- Ca2Ag9Zn3 in C222: r²SCAN calculated E_gap 0.00 eV
- Pd5Pt4Au in P4/mmm: r²SCAN calculated E_gap 0.00 eV
- Sc4GaN2S in P-6m2: r²SCAN calculated E_gap 0.00 eV
- CrVSe3 in P21/m: r²SCAN calculated E_gap 0.43 eV
- Sr5Sb3 in P63/mcm: HSE06 calculated E_gap 0.00 eV
- Na3CaCe2S6 in C2/m: HSE06 calculated E_gap 0.32 eV
- NaMn2VF8 in Cmmm: HSE06 calculated E_gap 3.40 eV
- Ba3Au4As4 in C2/m: HSE06 calculated E_gap 0.00 eV